First-principles data

gallium bismuth antimonide (Ga<sub>4</sub>BiSb<sub>3</sub>) [No. 215] / GGA-PBEsol / shear modulus: 28 GPa / E-modulus: 71 GPa
cadmium silicon phosphide (CdSiP<sub>2</sub>) [No. 122] / r²SCAN / shear modulus: 43 GPa / E-modulus: 109 GPa
barium silver selenide (BaAg<sub>4</sub>Se<sub>3</sub>) [No. 63] / r²SCAN+rVV10 / shear modulus: 13 GPa / E-modulus: 37 GPa
ordered CdTe<sub>0.75</sub>S<sub>0.25</sub> [No. 156] / r²SCAN+rVV10 / shear modulus: 13 GPa / E-modulus: 36 GPa
rhombohedral aluminium carbide / r²SCAN / shear modulus: 124 GPa / E-modulus: 300 GPa
ordered Mg<sub>0.75</sub>Zn<sub>0.25</sub>S [No. 31] / r²SCAN / shear modulus: 23 GPa / E-modulus: 62 GPa
vanadium silicide (V<sub>2</sub>Si) [No. 62] / r²SCAN / shear modulus: 116 GPa / E-modulus: 274 GPa
CoTa6C3S6 [C2/m] / r²SCAN / shear modulus: 82 GPa / E-modulus: 200 GPa
Cr-Ru compound Cr<sub>2</sub>Ru [No. 227] / r²SCAN / shear modulus: 128 GPa / E-modulus: 331 GPa
calcium dihydrogen phosphate (CaH<sub>4</sub>P<sub>2</sub>O<sub>8</sub>) [No. 2] / r²SCAN+rVV10 / shear modulus: 31 GPa / E-modulus: 78 GPa
Sr<sub>3</sub>Ge<sub>4</sub>O<sub>12</sub> [No. 229] / r²SCAN / shear modulus: 117 GPa / E-modulus: 290 GPa
titanium vanadium nitride (TiVN<sub>2</sub>) [No. 166] / r²SCAN / shear modulus: 192 GPa / E-modulus: 467 GPa